Computed values

## Mo3Si (space group Pm-3n), on the lattice of Cr3Si
LDA results
calculated Eg: 0.00 eV

## tetragonal SrC2 (space group I4/mmm, no. 139), -3% uniaxial strain along [110]
HSE06@PBE results
calculated Eg: 2.82 eV